First-principles data

formula  symmetry  case  functional  result
ordered AlP0.5As0.5  No. 160  (11-20)-oriented surface, film 4.0 angstroms in thickness  HSE06@PBE  electron affinity 3.43 eV
ZnCaCs2Br6  No. 225  (110)-oriented surface, film 15.7 angstroms in thickness  GGA-PBE  surface energy 0.19 J/m2